Computed values

compound; symmetry; theory; mean net atomic charge of Rh from Bader analysis [e]; mean net atomic charge of Sb from Bader analysis [e]; mean net atomic charge of O from Bader analysis [e]
RhSbO4; I41md; r2SCAN; 1.49; 3.07; -1.14